First-principles data

mBEEF run on Co₃NiB₄ (Cm) (remark: doubtful: it includes the strain energy of another functional's geometry) finished: energy of mixing from NiB and CoB in the Cmcm structure = -1.338 meV/atom